Computed values

inward diffusion of H at the N-terminated ε-TaN(10-11) surface, 1.2 H atoms/nm², from its most stable site on the surface to that up to 2.15 Å deep / BEEF-vdW on rescaled rev-vdW-DF2 geometries (remark: not checked against measurements) / overall barrier (without zero-point energy): 1.41 eV
inward migration of atomic boron at the (110) surface of tungsten, boron at 1.8 atoms per nm², moving from its lowest energy minimum at depths up to 2.15 Å to its lowest at depths of 2.15 to 4.3 Å / RPBE on rescaled rev-vdW-DF2 geometries (remark: not checked against measurements) / overall barrier (without zero-point energy): 2.57 eV
(01-12) InF3, ligand transfer F* + Zn(CH3)2 → CH3* + ZnF(CH3), which hands CH3 to a top In atom (originally bonded to 6 F), 1.17 nm² surface cell / rev-vdW-DF2//r2SCAN+rVV10 (remark: r2SCAN+rVV10 missed its lab check on barriers; a barrierless path may exist; a lower path may exist; the product has a lower form; the saddle may be that of another motion) / overall barrier (largest rise from any state to a later one, desorption included): 1.79 eV
O out-diffusion at the Ru(10-11) surface, surface coverage of 10.6 O atoms per nm², 7 per supercell, most weakly adsorbed atom going from its most favorable site no deeper than 2.15 Å to its most favorable surface site, the rest left on the surface / RPBE on rescaled rev-vdW-DF2 geometries (remark: not checked against measurements; a host atom moved far off its site) / overall barrier (without zero-point energy): 0.32 eV
hydroxylated β-Ga2O3(010), with 5.8 terminal OH and 5.8 bridging OH per nm², reaction O-H* + Hf(NEtMe)4 → O-Hf(NEtMe)3* + HNEtMe (first ligand exchange), 1.37 nm² cell / RPBE//r2SCAN+rVV10 (remark: r2SCAN+rVV10 missed its lab check on barriers; a barrierless path may exist; a lower path may exist; the path ends above the lowest product, and the step's own rise may be far lower) / overall barrier (largest rise from any state to a later one, desorption included): 1.42 eV
surface-fluorinated α-Al2O3(0001), 10.2 F nm⁻², ligand transfer F* + SiCl2(CH3)2 → Cl* + SiFCl(CH3)2, which hands Cl to a top Al atom (originally bonded to 2 O and 2 F), 1.37 nm² surface cell / ωB97M-V//r2SCAN+rVV10 (remark: r2SCAN+rVV10 missed its lab check on barriers; a more strongly bound state lies off this path; the starting site has a lower form) / overall barrier (largest rise from any state to a later one, desorption included): 0.53 eV
amorphous SiO2 with 4.1×10¹⁴ F atoms/cm², etch step (*O)SiF3 + F(g) → *O• + SiF4(g) (F• breaking the last Si-O back bond, from the Si side; once the site has reacted with 2 HF), initial bond lengths at one Si site: Si–F 1.56, 1.57, 1.57 Å, Si–O 1.60 Å, cell area 1.45 nm² / HSE06-D3(BJ)//r2SCAN+rVV10 with a CCSD(T) cluster correction (remark: this method missed its lab check on barriers; no saddle was found; one patch of a glass that a learned potential made; one site of one small amorphous model; semilocal DFT tends to lower or remove radicals' barriers; the surface is metastable, as it has a lower form) / overall barrier (largest rise from any state to a later one, desorption included): 0.42 eV
H-terminated Ge(111) with one H per top-layer Ge atom, etch step (*Ge)SiCl3 + H(g) → *Ge• + SiHCl3(g) (H• breaking the last Si-Ge back bond, from the Si side), 1.25 nm² surface cell / HSE06-D3(BJ)//r2SCAN+rVV10 (remark: this method missed its lab check on barriers; no saddle was found; semilocal DFT tends to lower or remove radicals' barriers) / overall barrier (largest rise from any state to a later one, desorption included): 0.49 eV
fluorinated hexagonal wurtzite (P6_3mc) ZnO(10-10) with 11.9 F/nm², ligand transfer F* + MoO2Cl2 → Cl* + MoO2FCl, which hands Cl to a top Zn atom (originally bonded to 4 F and 1 O), 1.34 nm² surface cell / rev-vdW-DF2//r2SCAN+rVV10 (remark: r2SCAN+rVV10 missed its lab check on barriers; a lower path may exist; a more strongly bound state lies off this path; includes a rearrangement after desorption; other bonds change too; the surface is metastable, as it has a lower form) / overall barrier (largest rise from any state to a later one, desorption included): 0.42 eV
amorphous HfO2 surface with 6.7 OH nm⁻², etch step *Hf + *OH + HCl(g) → *Hf-Cl + H2O(g) (HCl turning OH into H2O), 1.19 nm² surface cell / HSE06-D3(BJ)//r2SCAN+rVV10 (remark: not checked against measurements; a barrierless path may exist; a better way to the gas may need less; a higher saddle may lie on the way; a lower path may exist; one patch of a glass that a learned potential made; the saddle covers only a later part of the step) / overall barrier (largest rise from any state to a later one, desorption included): 1.06 eV
Ta(110) with 4.9 Cl per nm² on its terrace, etch step *TaO + *Cl → TaOCl(g) (the Ta is an adatom, and takes Cl from the terrace), 1.23 nm² cell / r2SCAN+rVV10 (remark: not checked against measurements; a higher saddle may lie on the way; other bonds change too; the open-shell product is less sure) / overall barrier (largest rise from any state to a later one, desorption included): 5.75 eV
Si(100)-(2×1), with one H on each dimer atom, etch step (*Si)2(*SiH)Si• + Cl2(g) → (*Si)2(*SiH)SiCl + Cl(g) (the dangling bond taking Cl from Cl2), 1.18 nm² cell / HSE06-D3(BJ)//r2SCAN+rVV10 (remark: this method missed its lab check on barriers; other bonds change too; semilocal DFT tends to lower or remove radicals' barriers) / overall barrier (largest rise from any state to a later one, desorption included): 1.90 eV
outward migration of atomic hydrogen at the aluminum-terminated (110) surface of Al3Ti, 1.4 H/nm², most stable site at 2.15–5 Å depth → most stable site at depth ≤ 2.15 Å / BEEF-vdW on rescaled rev-vdW-DF2 geometries (remark: not checked against measurements) / overall barrier (without zero-point energy): 0.21 eV
α-AlF3(01-12) decorated with a single added AlF3 unit, ligand transfer F* + Zn(acac)2 → acac* + ZnF(acac), which hands acac to the added Al atom (originally bonded to 5 F), 1.92 nm² surface cell / ωB97M-V//r2SCAN+rVV10 (remark: r2SCAN+rVV10 missed its lab check on barriers; a higher saddle may lie on the way; a lower path may exist; a more strongly bound state lies off this path; the barrier may be largely the molecule's release from another site; the product has a lower form; the products lie above the transition state; the saddle covers only part of the step) / overall barrier (largest rise from any state to a later one, desorption included): 2.44 eV
GaF3(01-12) at its fivefold site, ligand transfer F* + Ga(CH3)3 → CH3* + GaF(CH3)2, which hands CH3 to a top Ga atom (originally bonded to 5 F), 2.01 nm² cell / ωB97M-V//r2SCAN+rVV10 (remark: r2SCAN+rVV10 missed its lab check on barriers; a more strongly bound state lies off this path; no saddle was found) / overall barrier (largest rise from any state to a later one, desorption included): 2.22 eV
O out-diffusion at the Pd(111) surface, surface coverage of 5.0 O atoms per nm², 3 per supercell, most weakly adsorbed atom going from its most favorable site no deeper than 2.15 Å to its most favorable surface site, the rest left on the surface / RPBE on rescaled rev-vdW-DF2 geometries (remark: not checked against measurements) / overall barrier (without zero-point energy): 0.07 eV